First-principles data

Crystal & Symmetry & Case & Theory & Remark & Result \\
\hline
gaseous PdCpH & - & name: (cyclopentadienyl)hydridopalladium & PBE0-D3(BJ)//ωB97X-D3(BJ) & not checked against measurements & vertical ionization energy 7.51 eV; adiabatic ionization energy (the cation is rearranged) 6.35 eV; vertical electron affinity 1.01 eV; adiabatic electron affinity 1.50 eV \\
single Ir adatom at a B step (with a triangular microfacet) of fcc Co(111) & - & - & RPBE & the adatom is metastable, as it's lower once it enters or rearranges the surface & energy at the step's foot relative to the terrace -0.709 eV \\
fluorinated bixbyite In2O3(111), with 10.1 F per nm² & - & etch step *InF3 + HF(g) → *InF3-F + H (on 1 O) (HF splitting its H-F bond), at a site with one In that starts bonded to O at 2.09, O at 2.17, O at 2.29, F at 2.11, F at 2.16 and F at 2.24 Å, 1.78 nm² cell & r2SCAN+rVV10 & a surface atom is also pulled from its site; the surface has many forms, and lower ones may exist; charges from the smooth valence density & total Bader charge of the atoms that came from the gas (with the products adsorbed) -0.02 e \\
amorphous indium gallium zinc oxide with an atomic ratio of In:Ga:Zn = 5:1:3 & - & In atom (bonded to 5 O; 2.53 Å from the defect) at interstitial H (charge -1; as a hydroxyl; nearest metals In at 2.5 Å, In at 2.6 Å, In at 2.6 Å, Ga at 2.7 Å and Zn at 3.0 Å) & r2SCAN & such values missed their lab check, which had only other elements; a learned potential made the glass; it may ionize in a larger cell; metals trap two of the electrons, and in HSE06 such forms are almost never as stable as charge +1 & quadrupole coupling C_Q of ¹¹⁵In -249 MHz; field-gradient asymmetry η 0.52 \\
Os (osmium) & P6$_{3}$/mmc & freestanding 0.65-nm-thick (0001)-oriented thin film, slab of 3 atomic layers, ordered H adlayer (7.7 atoms/nm²) on the top surface, 300 K, transport along [1-100] & PBEsol on rescaled r2SCAN geometries & not checked against measurements & ballistic conductance per width 11.2 G₀/nm; ballistic conductance per cross-sectional area 1.34 ×10¹⁵ S/m²; ratio to the bulk's ballistic conductance per area 1.18; ratio to the bulk's conductivity (at the same constant relaxation time) 0.929; ratio to the clean film's ballistic conductance (along the same crystal direction) 0.909 \\
bare m-HfO$_{2}$(001) surface & - & ordered monolayer of the sulfonic acid C10H5F17O3S (R-SO3H → RSO3* + H*, R = 1H,1H,2H,2H-perfluorodecyl, H* on a surface anion) & rev-vdW-DF2 & this kind of calculation missed its lab check; at one density or more, includes a rearrangement of the surface & packing density with the lowest energy per molecule (out of 1.9, 2.53 and 3.79) 1.90 molecules/nm² \\
non-crystalline InGaZnO$_{4}$ formed by cooling at 270 kelvin per picosecond & - & H atom (neighbours Ga at 1.66 Å (which has 2 O), In at 2.06 Å (4 O); nearest O at 2.54 and 2.75 Å) at an O vacancy holding one H (charge 0; as H on metal; the missing O was bonded to 1 In, 1 Ga and 1 Zn; nearest metals Ga at 1.3 Å, Zn at 2.2 Å, In at 2.3 Å, In at 3.1 Å and Ga at 3.5 Å) & LAK on r2SCAN geometries & not checked against measurements; a learned potential made the glass; it may ionize in a larger cell; this form is never the stable one in HSE06 & isotropic ¹H hyperfine coupling 205 MHz; principal ¹H hyperfine value (smallest in size) 200 MHz; principal ¹H hyperfine value (middle in size) 203 MHz; principal ¹H hyperfine value (largest in size) 211 MHz \\
Sn_3 supported on β-Si$_{3}$N$_{4}$ (10-10) with 4.5 NH$_{2}$ per nm² and 4.5 NH per nm² & - & putative global minimum, unreacted with the surface & r2SCAN+rVV10 & this method missed its lab check; may include a change of the surface itself & binding energy per atom against isolated adatoms (positive if bound) 0.82 eV; energy to detach one atom as an isolated adatom 1.15 eV \\
amorphous In-Ga oxide (In:Ga = 1:5) & - & O atom (neighbours Ga at 1.75 Å (which has 4 O), Ga at 1.76 Å (4 O); 1.56 Å from the defect) at an O vacancy (charge +2; the missing O was bonded to 2 Ga; nearest metals Ga at 2.7 Å, Ga at 2.7 Å, Ga at 2.9 Å, Ga at 2.9 Å and Ga at 3.4 Å) & r2SCAN & such values missed their lab check; a learned potential made the glass; includes a lasting rearrangement of the glass & quadrupole coupling C_Q of ¹⁷O 4.94 MHz; field-gradient asymmetry η 0.59 \\
a-InZnO (In:Zn = 2:1) & - & In atom (bonded to 6 O; 4.00 Å from the defect) at an O vacancy (charge +2; the missing O was bonded to 3 In; nearest metals In at 2.0 Å, In at 2.5 Å, In at 3.4 Å, In at 3.5 Å and In at 3.7 Å) & r2SCAN & such values missed their lab check, which had only other elements; a learned potential made the glass; the sign means little, as η is near 1 & quadrupole coupling C_Q of ¹¹⁵In 171 MHz; field-gradient asymmetry η 0.96 \\
c-boron nitride & - & complex formed by Hf on the B site and the B vacancy, most stable configuration on the diffusion path & PBEsol & not checked against measurements & relaxation volume (charge -2, Fermi level at the valence band top) 15.8 Å³; relaxation volume (charge -2, Fermi level at the conduction band bottom) 14.9 Å³ \\
F-43m GaP with [Sn_Ga] = 1.5×10²¹ cm⁻³ (6.25% of Ga sites) & - & regularly spaced neutral dopants, constrained to the pristine r2SCAN cell, no SO coupling & r2SCAN & the same calculation in HSE06 missed its lab check & computed change in the band gap on doping (between the host-like band edges) -0.069 eV \\
TaB$_{2}$ (tantalum diboride) & P6/mmm & Hf on the Ta site & optB86b-vdW on r2SCAN geometries & not checked against measurements & solution energy (against bulk Hf and bulk Ta) -1.21 eV \\
amorphous Ga-Zn oxide (Ga:Zn = 1:5) & - & Zn atom (neighbours O at 1.90, 1.92, 2.00 and 2.19 Å; nearest metal Ga at 3.06 Å; 2.63 Å from the defect) at interstitial H (charge +1; as a hydroxyl; nearest metals Zn at 2.4 Å, Ga at 2.5 Å, Zn at 2.6 Å, Ga at 2.6 Å and Zn at 2.8 Å) & LAK on r2SCAN geometries & such values missed their lab check; a learned potential made the glass & quadrupole coupling C_Q of ⁶⁷Zn 27.0 MHz; field-gradient asymmetry η 0.67 \\
4H-SiC(000-1) (top C atoms each bonded to one H) after replacing 9.2 H/nm² with F & - & reaction H(surface) + 1/2 F2(g) → F(surface) + 1/2 H2(g), A = 0.98 nm² per surface cell & rev-vdW-DF2//r2SCAN+rVV10 & r2SCAN+rVV10 missed its lab check on metals; a rebuilt layer, which a real surface needn't reach; on the hexagonally stacked one of this polytype's two terraces; this coverage is unstable against its neighbours, or a lower structure was missed & mean reaction energy (from zero up to this coverage) -2.49 eV \\
GaAs (space group F-43m) doped with 6.9×10²⁰ cm⁻³ Ca occupying 3.12% of the Ga sublattice & - & regularly spaced neutral dopants, constrained to the pristine r2SCAN cell, no SO coupling & TASK on r2SCAN geometries & not checked against measurements & Fermi level below the valence band edge (undoped host with as many holes in rigid bands) 0.236 eV; density of states at the Fermi level (undoped host with as many holes in rigid bands) 4.6e+21 per eV per cm³ \\